Calculated properties

At the SCAN level, PbSi5C4Ge2 [P3m1] shows a density of states N(E) averaged over approximately EF ± 0.4 eV of 0.148 states/eV per atom.
According to r²SCAN+SOC, monoclinic Zr3Ti6CN2 [C2/m] (biaxial ε∥ = +0.8%, (001) plane) has a density of states N(E) averaged over approximately EF ± 0.4 eV of 0.657 states/eV per atom, a strain-induced change in total energy of 1.786 meV/atom and a ⟨σ∥⟩ (tension positive) of 2.267 GPa.
According to HSE12s, monoclinic Ca2LaN2 [C2/m] has a density of states N(E) averaged over approximately EF ± 0.4 eV of 0.147 states/eV per atom.
According to r2SCAN, tetragonal ordered Zr2Si0.5Ge0.5 [I422] has a density of states N(E) averaged over approximately EF ± 0.4 eV of 0.493 states/eV per atom, a highest phonon frequency at q = 0 for the cell used in the calculation of 321.3 cm-1 and an energy relative to the composition-weighted average of Zr2Si and Zr2Ge in their I4/mcm forms of 3.097 meV/atom.
According to AM05, trigonal Mn2NiPt9 [P-3m1] has a density of states N(E) averaged over approximately EF ± 0.4 eV of 1.105 states/eV per atom, a degree of spin polarisation around EF of 1.30 % and a largest atomic spin magnetic moment of 3.645 μB.
At the HSE06 level, rhombohedral Sr2Pt3Zn [R-3m] shows a density of states N(E) averaged over approximately EF ± 0.4 eV of 0.258 states/eV per atom and a highest phonon frequency at q = 0 for the cell used in the calculation of 195.6 cm-1.
At the r2SCAN level, orthorhombic SnSi7C2Ge6 [Imm2] shows a density of states N(E) averaged over approximately EF ± 0.4 eV of 0.154 states/eV per atom.
According to SG4, Ce4Mn4SiGe3 [I4mm] (at 20 GPa) has a density of states N(E) averaged over approximately EF ± 0.4 eV of 1.605 states/eV per atom.
According to PBEsol, In4AlN3Sb2 [Cm] has a density of states N(E) averaged over approximately EF ± 0.4 eV of 0.219 states/eV per atom.
At the HSE06 level, orthorhombic FeCo [Amm2] (remark: doubtful: it relaxed to a cell whose proportions differ from the given one's by over 8%) shows a density of states N(E) averaged over approximately EF ± 0.4 eV of 0.313 states/eV per atom, a degree of spin polarisation around EF of -32.68 %, a highest phonon frequency at q = 0 for the cell used in the calculation of 292.8 cm-1, a largest atomic spin magnetic moment of 3.266 μB and a mixing energy relative to Co and Fe in the P63/mmc structure of -1029 meV/atom. As measured, Fe0.5Co0.5 (B2, Pm-3m) has an ordered moment of 3 μB (for Fe, ordered alloy, approximate value, polarised neutron diffraction).
According to HISS, orthorhombic PtPd2Al [Fmmm] has a density of states N(E) averaged over approximately EF ± 0.4 eV of 0.329 states/eV per atom.
According to optB88-vdW, L11 CuNi (remark: doubtful) has a density of states N(E) averaged over approximately EF ± 0.4 eV of 1.141 states/eV per atom, a degree of spin polarisation around EF of -16.66 % and a largest atomic spin magnetic moment of 0.176 μB.
At the LDA level, trigonal Ti3V3C4Si2 [P3m1] shows a density of states N(E) averaged over approximately EF ± 0.4 eV of 0.426 states/eV per atom.
At the WC level, AlB2-type tungsten diboride [P6/mmm] shows a density of states N(E) averaged over approximately EF ± 0.4 eV of 0.432 states/eV per atom.
At the PBEsol level, V2NiPd5 [I4/mmm] shows a density of states N(E) averaged over approximately EF ± 0.4 eV of 1.019 states/eV per atom, a degree of spin polarisation around EF of 76.95 %, a GH of 99.05 GPa, an isotropic Young's modulus in the Voigt–Reuss–Hill (VRH) scheme of 257.3 GPa, a highest phonon frequency at q = 0 for the cell used in the calculation of 265.1 cm-1 and a largest atomic spin magnetic moment of 1.293 μB.
At the r2SCAN level, monoclinic NiCuAg3 [Cm] shows a density of states N(E) averaged over approximately EF ± 0.4 eV of 0.533 states/eV per atom, a highest phonon frequency at q = 0 for the cell used in the calculation of 197.0 cm-1 and an energy relative to the composition-weighted average of NiCu4 and NiAg4 in their I4/m forms of 64.45 meV/atom.